DFT results

Zn₂NiSr₂As₃ (P6₃/mmc, No. 194) by DFT (r2SCAN) => E_f -0.8 eV atom⁻¹